First-principles data

r2SCAN+U predicts that CuMg31O32 (space group P4/mmm) has a magnetic moment on the copper atom of 0.72 μ_B.

r2SCAN+U gives Mg2CoWO6 (space group #14) a size of the spin moment per cobalt atom with spin-orbit interaction included of 2.56 μ_B.

DFT (r2SCAN) predicts that Ti3Cr2Ge3 (space group P63/mcm) has a Ti 3d partial density of states at the Fermi level per eV per Ti atom of 1.38, a Cr 3d partial density of states at the Fermi level per eV per Cr atom of 0.94, a Ge 4s partial density of states at the Fermi level per eV per Ge atom of 0.033 and a Ge 4p partial density of states at the Fermi level per eV per Ge atom of 0.17.

DFT (r2SCAN) gives C3H5N7O5 (space group #4) a bandgap (r2SCAN, SOC not included) of 3.45 eV.

r2SCAN+rVV10 shifted to the HSE06 gap gives Rb3VTe2S2 (space group Fmm2) a refractive index n along [100] at λ = 589 nm of 2.55, a real part of the refractive index for E ∥ b at 589 nm of 3.05 and a refractive index n in the crystallographic c direction at λ = 589 nm of 2.72.

DFT (r2SCAN) predicts that FeNi3 (space group #123) has a nearest-neighbour spacing d(Ni–Ni) of 2.46 angstrom and a nearest-neighbour spacing d(Fe–Fe) of 2.48 angstrom.

DFT (r2SCAN) gives SrRhZn (space group #129) an Im ε_inter at ħω = 3 eV of 8.4 and an Im ε_inter at ħω = 5 eV of 3.9.

DFT (r2SCAN) gives ScRhP (space group #62) a bulk modulus B0 of 175 GPa.